First-principles data

Crystal & Theory & Optical permittivity ε$_{opt}$ & experimental value \\
\hline
rock-salt quicklime & revPBE+D3 & 3.77 & electronic permittivity 3.28 (square of refractive index, labelled sodium D line) \\